Simulation summary

formula & space group & system & method & result \\
\hline
tetragonal Th$_2$NiPtSn$_2$ & #115 & - & r2SCAN+rVV10 & ΔE$_f$ -0.94 eV atom⁻¹ \\
hexagonal Er$_3$NiRhSi$_4$ & #174 & (11$\bar{2}$1)-oriented surface, non-spin-polarized & r2SCAN+rVV10 & surface energy 1.58 J m-2 \\
Ac4AsP3 & Pm-3m & (110) surface & r2SCAN+rVV10 & surface energy 1.09 J m-2 \\
orthorhombic Li$_3$AlSb$_2$ & #64 & - & r2SCAN+rVV10 & mean atomic volume 22.4 Å³/atom \\
boehmite (aluminum oxyhydroxide) & #36 & - & r2SCAN+rVV10 & net magnetic moment μ 0.00 Bohr magnetons per atom \\
tetragonal Ti$_2$NbOs$_2$Au$_2$ & #139 & - & r2SCAN meta-GGA & volumetric mass density 14.39 g/cc; energy relative to the most stable decomposition products 124 meV per atom; energy of cohesion 5.92 eV atom⁻¹; DOS at the Fermi level 0.68 per eV per atom \\
orthorhombic LiCuCdGeS$_4$ & #33 & - & r2SCAN meta-GGA & bulk elastic modulus 55 GPa \\
tetragonal Sr$_8$NiFe$_6$RhO$_{24}$ & #123 & - & r2SCAN meta-GGA & net magnetic moment μ 0.67 Bohr magnetons per atom \\